DFT results

Compound, Case, Method, Remark, Result
planar-constrained hexagonal h-GaN with 16.7% of the cations replaced by Mg and 16.7% by Si, "ε_xx = ε_yy = -2% referred to the wurtzite phase's (0001) plane, one SQS realization, Ga32Mg8Si8N48", LDA, the same calculation in HSE06 missed its lab check, calculated band gap (counting any defect levels) 1.8 eV
Mg-substituted polar orthorhombic Hf0.5Zr0.5O2 with Mg on 6.25% of cation sites and 3.12% of the O sites vacant to compensate it, "ε = +2% (biaxial), (001) film, Hf15Zr15Mg2O62 SQS supercell, uniform P reversal along the tetragonal-mediated path", HSE06 on r²SCAN+rVV10 geometries, the tetragonal structure is distorted, calculated band gap (at the transition state) 5.7 eV
"Sr-doped polar orthorhombic (Pca2_1) Hf0.5Zr0.5O2 with Sr on 3.12% of cation sites, compensating vacancies on 1.56% and uncompensated vacancies on 1.56% of the O sites", "cell relaxed to zero stress, single Zr16Hf15SrO62 SQS, all units switched together through Pbcm, oxygen penetrating the cation planes", HSE06 on r²SCAN+rVV10 geometries, -, calculated band gap (at the transition state) 2.0 eV
In-substituted wurtzite GaN (16.7% cation-site substitution), "+1% biaxially strained (0001) film, disorder represented by a single Ga40In8N48 SQS, concerted polarization flip through the flat-layered hexagonal structure", HSE06 on r²SCAN+rVV10 geometries, -, calculated band gap (at the transition state) 2.7 eV
Sr-substituted polar orthorhombic Hf0.5Zr0.5O2 with Sr on 3.12% of cation sites and 1.56% of the O sites vacant to compensate it, "polar-phase (111) in-plane lattice, ε_∥ = -3%, this phase in its lowest-energy epitaxial orientation, single quasirandom Zr16Hf15SrO63 supercell", LDA, not checked against measurements, calculated band gap (counting any defect levels) 3.6 eV
TiO2 in the anatase structure with O-site substitution of 1 S per 16 f.u., "zero-stress equilibrium geometry, P1 symmetry", DD-PBE0 on r²SCAN+rVV10 geometries, not checked against measurements; functionals give different space groups, calculated band gap 2.7 eV
planar-constrained hexagonal h-AlN with 16.7% of the cations replaced by Be and 16.7% by Zr, "unstressed, disorder represented by a single Al32Be8Zr8N48 quasirandom cell", LDA, the same calculation in HSE06 missed its lab check, calculated band gap (counting any defect levels) 0.5 eV
(100) TiO2/SnO2 SL (anatase), "3 and 1 cation planes in turn, stress-free, space group Pmma", DD-PBE0 on r²SCAN+rVV10 geometries, not checked against measurements, calculated band gap 3.8 eV
rock-salt-structured CaO with Ca-site Ba substitution (4 in 16 f.u.), "one special quasirandom structure, stress-free, space group P1", DD-PBE0 on r²SCAN+rVV10 geometries, not checked against measurements, calculated band gap 5.0 eV
rocksalt (RS) AlN supercell with substitutional doping of 2.08 Ca per 100 cations and 2.08 O per 100 anions, "unstressed, disorder represented by a single Al47CaN47O quasirandom cell", HSE06 on r²SCAN+rVV10 geometries, this method missed its lab check, calculated band gap (counting any defect levels) 5.9 eV
"two-layer PtSSe-on-GaS stack in AbbA CbA order, S-Pt-Se from the bottom within PtSSe", "bottom-up stacking notation, uppercase anions, strained into a commensurate 1×1 cell", HSE06 on r²SCAN+rVV10 geometries, not checked against measurements, calculated band gap 1.9 eV
Ca-substituted wurtzite ZnO (8.33% cation-site substitution), "(0001) thin film, -1% epitaxial strain, one Zn44Ca4O48 SQS supercell, lowest unconstrained path found for ferroelectric switching of 48 f.u.", HSE06 on r²SCAN+rVV10 geometries, -, calculated band gap (at the transition state) 2.8 eV
wurtzite Zn0.67Mg0.33O in which Na replaces 8.33% of the cations and 4.17% of the O sites are left vacant for charge compensation, "unstressed, disorder represented by a single Zn28Mg16Na4O46 quasirandom cell", HSE06, this method missed its lab check, calculated band gap (counting any defect levels) 3.0 eV
"orthorhombic antipolar ZrO2 (space group No. 61, Pbca) containing calcium on 6.25% and tantalum on 12.5% of its cation sites", "unstressed, disorder represented by a single Zr26Ta4Ca2O64 quasirandom cell", r²SCAN+rVV10, not checked against measurements, calculated band gap (counting any defect levels) 3.7 eV
"Na and B co-doped wurtzite ZnO (4.17% and 4.17% of cation sites, respectively)", "zero pressure, single Zn44Na2B2O48 SQS realization, uniform (no nucleation or domain walls) switching through the layered hexagonal structure", HSE06 on r²SCAN+rVV10 geometries, -, calculated band gap (at the transition state) 2.7 eV
non-polar orthorhombic (Pbcn) HfO2 with Ti on 6.25% of the cation sites, "clamped to the polar phase's (001) plane at +2% biaxial strain, in its own lowest orientation, one quasi-random Hf30Ti2O64 cell", r2SCAN, not checked against measurements, calculated band gap (counting any defect levels) 3.4 eV
Ca-substituted polar orthorhombic Hf0.5Zr0.5O2 with Ca on 6.25% of cation sites and 3.12% of the O sites vacant to compensate it, "0% biaxially strained (001) film, disorder represented by a single Hf15Zr15Ca2O62 SQS, concerted polarization flip via Pbcm as the oxygens pass between cations from one side of their plane to the other", HSE06 on r²SCAN+rVV10 geometries, -, calculated band gap (at the transition state) 4.9 eV
Zn-substituted polar orthorhombic ZrO2 with Zn on 3.12% of cation sites and 1.56% of the O sites vacant to compensate it, "ε = +2% (biaxial), (001) film, Zr31ZnO63 SQS supercell, uniform P reversal along the tetragonal-mediated path", HSE06 on r²SCAN+rVV10 geometries, "the tetragonal structure is no minimum here, so the path may pass by others", calculated band gap (at the transition state) 5.5 eV
"tetragonal Y:HfO2 (space group P42/nmc) with 6.25% Y on the cation sublattice, 1.56% compensating vacancies on the O sublattice and sequential dopant filling of adjacent cation layers perpendicular to the polar phase's c axis", unstrained Hf30Y2O63 supercell, HSE06 on r²SCAN+rVV10 geometries, not checked against measurements, calculated band gap (counting any defect levels) 6.1 eV
an antiparallel bilayer of boron phosphide in Ab Cb stacking, "sites lettered from the bottom, anions in capitals", rev-vdW-DF2, not checked against measurements, calculated band gap 0.4 eV
antipolar orthorhombic (Pbca) HfO2 with Gd on 6.25% of the cation sites and compensating vacancies on 1.56% of the O sites, "clamped to the polar phase's (111) plane at +3% biaxial strain, in its own lowest orientation, one quasi-random Hf30Gd2O63 cell", HSE06 on r²SCAN+rVV10 geometries, not checked against measurements; 4f levels left out, calculated band gap (counting any defect levels) 5.7 eV
t-phase HfO2 (space group P42/nmc) with 3.12 cation% Ba and 6.25 cation% Ta, "unstressed, disorder represented by a single Hf29Ta2BaO64 quasirandom cell", HSE06 on r²SCAN+rVV10 geometries, "not checked against measurements; the tetragonal cell is distorted, and is tetragonal only on average", calculated band gap (counting any defect levels) 5.4 eV
rutile TiO2 with 1 W for Ti and 2 N for O in 16 formula units, "lowest arrangement found, stress-free, space group Fmm2", r²SCAN+rVV10, not checked against measurements, calculated band gap 2.1 eV
polar orthorhombic (Pca21) Hf0.75Zr0.25O2 with Ge on 6.25% of the cation sites, "stress-free, one quasi-random Hf23Zr7Ge2O64 cell, uniform polarization reversal with oxygen crossing the cation planes, through Pbcm", HSE06 on r²SCAN+rVV10 geometries, -, calculated band gap (at the transition state) 5.3 eV